Calculations on the reaction Ru(chd)(CO)3* + O* → Ru(chd)(CO)2* + CO2* on Ru(10-15) precovered with 5.9 O per nm² (1.69 nm² cell, chd: 1,3-cyclohexadiene) with r²SCAN+rVV10//rev-vdW-DF2 (remark: the same calculation in rev-vdW-DF2 missed its lab check on clean surfaces' barriers; the barrier may be far too high, as the path may not begin at the reactant's lowest pose; the layer rearranges into a higher form than its reference, and a lower one may exist; the search may have missed a lower arrangement of the layer; the clean surface was searched harder than the layer; it binds differently on the clean surface; the clean surface's cell may differ in width; the clean surface's value is doubtful) yield a ΔE_a,app (covered − clean), with gas-phase reference states of 3.11 eV.